{"formula": "LaCO", "sg": "No. 12", "case": "V_O", "xc": "DFT-HSE06", "(2+/+) CTL above the VBM [eV]": 3.09, "(2+/+) CTL below the CBM [eV]": 1.33, "(+/0) CTL above the VBM [eV]": 3.75, "(+/0) CTL below the CBM [eV]": 0.67}